Computed values

r²SCAN predicts that Tl3SrCd2F9 (space group P-3m1) has a mean electron effective mass of 0.60 m_e.